Simulation summary

- As5Ga3In2 in #44: DFT (PBEsol) formation enthalpy -0.3 eV per atom
- Cr3NPt in #115: HSE06 hybrid DFT (remark: doubtful: it includes the strain energy of another functional's geometry) formation enthalpy -0.4 eV per atom
- CuGa2Te4 in P-42m: PET-MAD-S 1.6 (machine-learned potential) formation enthalpy -0.3 eV per atom
- VPt2SSe5 in P3m1: SevenNet-0 (machine-learned potential) (remark: doubtful: it includes the strain energy of another functional's geometry) formation enthalpy -0.5 eV per atom
- GeNTi2 in #166: DFT-LDA (remark: doubtful: it includes the strain energy of another functional's geometry) formation enthalpy -1.4 eV per atom
- Al4InRhSc in #123: PET-OMat-S (machine-learned potential) formation enthalpy -0.6 eV per atom
- Ag3AuInNi in #187: DFT (PBEsol) formation enthalpy 0.0 eV per atom
- AuInSnTe4 in #82: DFT (PBEsol) formation enthalpy -0.2 eV per atom
- Ba3Mg3In2Ga in P-62m: AM05 formation enthalpy -0.3 eV per atom
- AuBaGa in #62: r2SCAN meta-GGA formation enthalpy -0.6 eV per atom
- Mn2NbZr2 in #71: DFT (PBEsol) formation enthalpy -0.1 eV per atom
- Si3Sn5 in #115: DFT (PBEsol) formation enthalpy 0.1 eV per atom